{"compound": "rhombohedral LaAlO3", "space_group": "R-3c, no. 167", "system": "Mg_Al-v_Al complex, in its lowest form at each charge", "method": "HSE06", "remark": "the pair may not be bound; not checked against measurements", "transition level ε(4−/2−) measured from the VBM [eV]": 1.53}
{"compound": "Ar at the bcc Mo Σ11 (332)[1-10] symmetric tilt boundary", "system": "one solute atom per 0.93 nm²", "method": "RPBE", "remark": "only its sign in r2SCAN was checked against measurements", "Rice-Wang change in work of separation per solute atom, solute at its most stable site on either fracture surface (negative if embrittling) [eV]": -6.62}
{"compound": "polar Pca2₁ phase of Hf0.5Zr0.5O2 with 6.25 cat.% Tb and compensating vacancies on 1.56% of O sites", "system": "stress-free, one quasi-random Hf15Zr15Tb2O63 cell, uniform polarization reversal with oxygen crossing the cation planes, through Pbcm", "method": "LDA", "remark": "the same calculation in r2SCAN+rVV10 missed its lab check; real films switch at far lower fields", "intrinsic coercive field from max. dE/dP along the path, forward switching [MV/cm]": 17.8, "E_c,int from the path's maximum slope, backward direction [MV/cm]": 16.7}
{"compound": "IrCl3 adsorbed on NH-precovered Ir(111) with 7.8 NH per nm²", "system": "1.03 nm² cell", "method": "rev-vdW-DF2", "remark": "this method missed its lab check on clean surfaces; the layer rearranges into a higher form than its reference, and a lower one may exist; an adsorbed state may be short-lived; the layer has a lower arrangement that the search missed", "adsorption energy ΔE_ads (exothermic negative) [eV]": -4.21}